Calculated properties

| Formula | Space group | Case | Method | Softest optical mode frequency at q = 0 (negative if unstable) [cm⁻¹] |
|---|---|---|---|---|
| monoclinic LaHS2 | P21/m, #11 | -3% strain applied along the [100] axis | PET-MAD-S 1.6 (machine-learned potential) | 40.17 |
| tetragonal ZrAuGe2 | P4/mmm, #123 | - | PBEsol | 76.95 |